formula, space group, case, functional, lowest Γ-point phonon frequency excluding acoustic modes (imaginary reported as negative) [cm⁻¹]
BaAgGa3, "I4mm, #107", +0.8% biaxial strain in the (001) plane, MACE-MPA-0 (machine-learned potential), 58.43
Ta2V, P4/nmm, on the lattice of Ta2Mo, DFT (PBEsol), 51.88
Mg2YSi2, "P4/mmm, #123", -1.6% biaxial strain in the (001) plane, HSEsol, 161.5
MgAu2Ga, "P4/mmm, #123", -, DFT (PBEsol), 32.77